First-principles data

GeSe (amorphous), reaction Ge-Ge + H2 → Ge-H + H-Ge of one molecule with one Ge-Ge bond, at one 2.65 Å bond picked for a low transition state, with the attacked Ge bonded to 2 Se and 2 Ge, and the leaving Ge to 2 Se and 2 Ge at angles of 92°, 114° and 116° to the bond, in the product; r2SCAN+rVV10 (remark: a learned potential made the glass); distance between the attacked and leaving Ge atoms 3.95 Å; separation between the Ge under attack and the incoming molecule's attacking H 1.53 Å; distance d(H–H) between the molecule's attacking atom and the atom being transferred 1.70 Å; distance of the transferred hydrogen atom from the leaving germanium atom 1.55 Å